First-principles data

orthorhombic PtPdNiAl [Pmmm] was studied in PBEsol+DMFT, where its calculated bandgap equals 0.00 eV.
orthorhombic Ta₂Zn₃Pt₃ [Pmm2] ((1+1) SL) was studied in DFT (r2SCAN), where its electronic density of states near the Fermi level (within about 0.4 eV) equals 0.504 states/eV per atom.
Within hybrid DFT (HSE06), rhombohedral Ti₂Ta₂Ru₂Co₃Ni₃ [R3m] ((1+1) SL) is found to have a V/N of 13.0 Å^3/atom.
tetragonal Cr₄BC [P4/mbm] ((2+2) SL) was studied in hybrid DFT (HSE06), where its formation enthalpy equals 0.52 eV atom⁻¹.
Within MS-PBEl, Os2MnCoSn8 [P422] (1 + 1 superlattice) (remark: doubtful: it includes the strain energy of another functional's geometry) is found to have a formation enthalpy of -0.02 eV atom⁻¹.
Within PBEsol+D3(BJ), an atomically thin sheet of GaTeSiAs (double layer, interlayer rotation 180°, Te at the As top site) (remark: doubtful) is found to have an ionization energy of 5.25 eV.
Within DFT (r2SCAN), orthorhombic AlGaS₂Te [Pmm2] ((2+2) SL) is found to have a V/N of 25.8 Å^3/atom.
Within DFT (PBEsol), tetragonal ZrTiIr₄Cu₂ [P4/mmm] ((1+1) SL) is found to have a formation enthalpy of -0.53 eV atom⁻¹.
A sheet of FeCl2 (two layers, parallel, Cl over Fe) was studied in HSEsol (remark: doubtful: the run may have ended in a false, metastable or unconverged electronic or spin state), where its calculated bandgap equals 0.00 eV.
Ti2Cu3Ag3 [P21/m] (2 + 2 superlattice) was studied in PET-MAD-S 1.6 (machine-learned potential), where its formation enthalpy equals 0.05 eV atom⁻¹.
Within optPBE-vdW, orthorhombic Ti₂Co₂SiGe [Pmc2₁] ((4+4) SL) is found to have an electronic density of states near the Fermi level (within about 0.4 eV) of 0.771 states/eV per atom.
Li2MnCl4 [Cmmm] was studied in WC, where its calculated bandgap equals 1.60 eV.
Within DFT (PBEsol), MnCu2Ag2ZnAl2 [P4/mmm] (2 + 2 superlattice) is found to have a V/N of 14.0 Å^3/atom.
tetragonal NbVRu₄Zn₂ [P4/mmm] ((1+1) SL) was studied in DFT (PBEsol), where its V/N equals 13.7 Å^3/atom.
orthorhombic HfZr₂AlN [Cmcm] was studied in hybrid DFT (HSE06), where its calculated bandgap equals 0.00 eV.
monoclinic lanthanum sesquisulfide (La₂S₃) [P2₁/m] was studied in DFT (r2SCAN), where its formation enthalpy equals -2.47 eV atom⁻¹. As measured, La2S3 (phase not stated) has a formation enthalpy of -296 kcal/mol (298 K).
monoclinic KRbGd₂Se₂S₂ [Pm] ((2+2) SL) was studied in hybrid DFT (HSE06), where its maximum local spin moment equals 7.021 μB.
Within hybrid DFT (HSE06), tetragonal Zr₂CN [P4/mmm] ((1+1) SL) is found to have a V/N of 12.4 Å^3/atom.
tetragonal SnSiC [I4̄m2] was studied in hybrid DFT (HSE06) (remark: doubtful: it includes the strain energy of another functional's geometry), where its formation enthalpy equals 0.69 eV atom⁻¹.
Within HISS, trigonal Ti₆CN₂ [P3̄1m] is found to have an electronic density of states near the Fermi level (within about 0.4 eV) of 0.426 states/eV per atom, a spin polarization near the Fermi level of -1.67 % and a maximum local spin moment of 0.165 μB.
Within DFT (PBEsol), FePd5 [Cmmm] is found to have a formation enthalpy of -0.08 eV atom⁻¹.
Y2Fe2In [Cmmm] was studied in DFT (PBEsol), where its electronic density of states near the Fermi level (within about 0.4 eV) equals 0.951 states/eV per atom.
rhombohedral La₄Zn₂Al [R3̄m] was studied in DFT (PBEsol), where its formation enthalpy equals -0.19 eV atom⁻¹.
monoclinic CrMnAsP [P2₁] ((2+2) SL) was studied in SevenNet-0 (machine-learned potential), where its bulk modulus B equals 133 GPa.
Within DFT (PBEsol), rhombohedral Ir₃Rh₃Sn₂ [R3̄m] ((1+1) SL) is found to have a V/N of 15.1 Å^3/atom.
rhombohedral Ba₂La₄FeCo [R3m] ((1+1) SL) was studied in r²SCAN+rVV10, where its electronic density of states near the Fermi level (within about 0.4 eV) equals 1.054 states/eV per atom.
Within rMS-RPBEl, cubic TiFeIrAl [F4̄3m] is found to have a hole eff. mass (directional harmonic avg.) of 0.381 m_0.
Within hybrid DFT (HSE06), monoclinic Ag₄SiGeS₂Te₄ [Cm] ((2+2) SL) is found to have a calculated bandgap of 0.90 eV.
Within DD-r²SCANH, monoclinic CsRbCaMgSb₂ [Pm] ((2+2) SL) is found to have a calculated bandgap of 2.13 eV.
trigonal Au₂In₂Sn [P3m1] was studied in DFT (r2SCAN), where its cell parameter a equals 4.450 angstrom, its lattice parameter c equals 7.118 angstrom, its density ρ equals 10.10 g cm⁻³, its average distance from each atom to its closest neighbor equals 2.820 angstrom and its average distance between Sn and its 11 nearest neighbours equals 3.235 angstrom.
Within EAM (force field), tetragonal WFePt₂ [P4/mmm] is found to have a second-order elastic constant C44 of 69.60 GPa, a Poisson's ratio (Voigt–Reuss–Hill average) of 0.383, a longitudinal sound speed in the polycrystalline material of 3.847 km/s, a transverse sound velocity vt of the polycrystalline aggregate of 1.676 km/s and a ΘD (elastic) of 230.2 K.
Within DFT (r2SCAN), monoclinic LaYTa₂O₈ [Cm] ((1+1) SL) is found to have a me* of 1.19 m_0.